DFT results

Nb-Mo-Ru compound Nb2MoRu (space group #225), substitutional lead on the molybdenum site, substitution level 1/8 | DFT (r2SCAN) | substitution energy 2.66 eV
AlB3As4 (space group #160), (11-20) surface plane, thickness t = 8.7 Å | hybrid DFT (HSE06) | calculated band gap Eg 0.99 eV
Ta-Ni compound Ta2Ni3 (space group #129), (110) surface plane, thickness t = 6.6 Å | hybrid DFT (HSE06) | calculated band gap Eg 0.00 eV
B19 TiPd (space group Pmma), (100) surface, 6.8 Å film | hybrid DFT (HSE06) (remark: doubtful: it includes the strain energy of another functional's geometry) | specific surface energy 1.90 J m⁻²
Ti4SbN2S (space group #187), (11-20) surface plane, thickness t = 7.9 Å | BLYP (remark: doubtful: it includes the strain energy of another functional's geometry) | specific surface energy 1.08 J m⁻²
Hf3PtS4Se4 (space group Cm), neutral S vacancy (site 1 of 4), 24-atom cell, from the pure elements | DFT (LDA) (remark: doubtful: it includes the strain energy of another functional's geometry) | E_f 2.24 eV
Ni-Ti compound NiTi (space group #11), (001) surface plane, thickness t = 4.6 Å | DFT (PBEsol) | density of states N(E) averaged over approximately EF ± 0.2 eV 1.049 states/eV per atom
Sc-Pt-Pd compound Sc2PtPd, film with its surfaces parallel to the (110) planes, approximately 9 Å thick, with Ni on the outermost Pd sites | mBEEF | density of states N(E) averaged over approximately EF ± 0.2 eV 0.557 states/eV per atom